{"formula": "ZrAl3-type Pd3Tl", "sg": "I4/mmm", "case": "neutral H interstitial, 32-atom cell", "xc": "DFT-PBEsol", "electronic density of states near the Fermi level (within about 0.4 eV) [states/eV per atom]": 0.383}
{"formula": "Sn2CGe", "sg": "P-4m2", "case": "In substituting for Sn, 1 in 16", "xc": "DFT-PBEsol", "electronic density of states near the Fermi level (within about 0.4 eV) [states/eV per atom]": 0.232}
{"formula": "HfNbO₄", "sg": "P4̄m2", "case": "substitutional lanthanum impurity at the hafnium site (LaHf), substituted fraction x = 1/4", "xc": "DFT-PBE", "electronic density of states near the Fermi level (within about 0.4 eV) [states/eV per atom]": 0.225}
{"formula": "TiMo2TaS8", "sg": "Pmm2", "case": "Cl substituting for S (next to 1 Mo and 2 Ti), 1 in 32", "xc": "PBE+D3(BJ)", "electronic density of states near the Fermi level (within about 0.4 eV) [states/eV per atom]": 0.473}
{"formula": "MoNbSe₈W₂", "sg": "P6̄m2", "xc": "PBE+D3(BJ)", "electronic density of states near the Fermi level (within about 0.4 eV) [states/eV per atom]": 0.217}
{"formula": "NTi", "sg": "Immm", "case": "neutral vacancy on the nitrogen sublattice (VN), 32-atom supercell at +1% (110) epitaxial strain", "xc": "DFT-PBEsol", "electronic density of states near the Fermi level (within about 0.4 eV) [states/eV per atom]": 0.413}
{"formula": "Ni₄Pd₃", "sg": "R3̄m", "case": "substitutional lithium impurity at the palladium site (LiPd) (next to 3 Ni and 9 Pd), with 16.7% lithium", "xc": "DFT-PBE", "electronic density of states near the Fermi level (within about 0.4 eV) [states/eV per atom]": 1.404, "spin polarization P close to the Fermi level [%]": -53.25, "net spin magnetization integrated over the cell [Bohr magnetons]": 5.975, "maximum local spin moment [Bohr magnetons]": 0.785}
{"formula": "Ge₄NbTi", "sg": "F222", "case": "substitutional tantalum impurity at the niobium site (TaNb), with 25% tantalum", "xc": "DFT-PBEsol", "electronic density of states near the Fermi level (within about 0.4 eV) [states/eV per atom]": 0.366}
{"formula": "monoclinic C₅Nb₆", "xc": "DFT-PBEsol", "electronic density of states near the Fermi level (within about 0.4 eV) [states/eV per atom]": 0.344}
{"formula": "Si₄TaTi", "sg": "F222", "case": "substitutional molybdenum impurity at the titanium site (MoTi), substituted fraction x = 1/6", "xc": "vdW-DF-cx", "electronic density of states near the Fermi level (within about 0.4 eV) [states/eV per atom]": 0.317}
{"formula": "MoN", "sg": "P6₃/mmc", "case": "neutral vacancy on the molybdenum sublattice (VMo) (site 1 of 2), 32-site supercell", "xc": "DFT (LDA)", "electronic density of states near the Fermi level (within about 0.4 eV) [states/eV per atom]": 0.384}
{"formula": "GeSi14C", "sg": "P3m1", "case": "neutral Si vacancy (site 6 of 14), 48-atom cell", "xc": "GFN1-xTB (tight binding)", "electronic density of states near the Fermi level (within about 0.4 eV) [states/eV per atom]": 0.162}
{"formula": "Ba₂O₆RuTa", "sg": "Fm3̄m", "xc": "revTPSS", "electronic density of states near the Fermi level (within about 0.4 eV) [states/eV per atom]": 0.293, "spin polarization P close to the Fermi level [%]": -67.92, "maximum local spin moment [Bohr magnetons]": 0.757}
{"formula": "NbSi₂", "sg": "P3₁12", "case": "substitutional tantalum impurity at the niobium site (TaNb), substituted fraction x = 1/9", "xc": "DFT-r2SCAN", "electronic density of states near the Fermi level (within about 0.4 eV) [states/eV per atom]": 0.299}
{"formula": "C₃NTi₄", "sg": "R3̄m", "case": "neutral vacancy on the nitrogen sublattice (VN), 32-site supercell", "xc": "DFT-PBE", "electronic density of states near the Fermi level (within about 0.4 eV) [states/eV per atom]": 0.238}
{"formula": "Al₃Ba₃GeSi₂", "sg": "R32", "xc": "optB88-vdW", "electronic density of states near the Fermi level (within about 0.4 eV) [states/eV per atom]": 0.536}
{"formula": "WMoN2", "sg": "P3m1", "case": "Ta substituting for Mo (site 1 of 2), 12.5% Ta", "xc": "DFT-r2SCAN", "electronic density of states near the Fermi level (within about 0.4 eV) [states/eV per atom]": 0.339}
{"formula": "NbSn2S6", "sg": "P-3m1", "case": "Cl substituting for S (site 1 of 3), 1 in 24", "xc": "DFT-r2SCAN", "electronic density of states near the Fermi level (within about 0.4 eV) [states/eV per atom]": 0.349}
{"formula": "C₂Ge₃Si₄Sn", "sg": "Cm", "case": "neutral vacancy on the silicon sublattice (VSi) (site 3 of 4), 30-site supercell", "xc": "DFT-r2SCAN", "electronic density of states near the Fermi level (within about 0.4 eV) [states/eV per atom]": 0.188}
{"formula": "Ca₃NbO₄", "sg": "Pm3̄m", "xc": "DFT-PBE", "electronic density of states near the Fermi level (within about 0.4 eV) [states/eV per atom]": 0.399}
{"formula": "Cu₂PdZr", "sg": "P4/mmm", "xc": "DFT-PBE", "electronic density of states near the Fermi level (within about 0.4 eV) [states/eV per atom]": 0.782}
{"formula": "Mo₂NbO₈V", "sg": "Pmmm", "xc": "AM05", "remark": "doubtful", "electronic density of states near the Fermi level (within about 0.4 eV) [states/eV per atom]": 0.569}
{"formula": "Al₁₀CrW", "sg": "P312", "case": "substitutional germanium impurity at the aluminum site (GeAl) (site 2 of 5), substituted fraction x = 1/30", "xc": "DFT-r2SCAN", "electronic density of states near the Fermi level (within about 0.4 eV) [states/eV per atom]": 0.237}
{"formula": "GaIn₂Te₃", "sg": "P3̄m1", "case": "neutral vacancy on the indium sublattice (VIn), 24-site supercell", "xc": "DFT-PBEsol", "electronic density of states near the Fermi level (within about 0.4 eV) [states/eV per atom]": 0.341}